{"formula": "(01-12) GaF3 at the fivefold site", "case": "reaction Ga(acac)2* + F* + Hacac(g) → Ga(acac)3* + HF(g) at a top Ga atom (originally bonded to 5 F), simulation cell with a 2.01 nm² cross-section parallel to the surface", "xc": "HSE06-D3(BJ)//r2SCAN+rVV10", "remark": "not checked against measurements; a state may be metastable", "reaction energy of the ligand's uptake [eV]": 1.07}